{"formula": "3C-SiC", "case": "P dopant on a C site, +1 charge state, excluding phonon scattering by free carriers", "xc": "PBEsol (partly with r2SCAN force constants) + T-matrix and Boltzmann transport", "remark": "the same calculation in r2SCAN missed its lab check on dopants that give free carriers; the defect's scattering is probably a little low; may not be converged in the phonon mesh", "defect density required to reduce the lattice thermal conductivity by 10% at 300 K [cm⁻³]": 9.8e+18, "defect density required to reduce the lattice thermal conductivity by 50% at 300 K [cm⁻³]": 2.4e+20}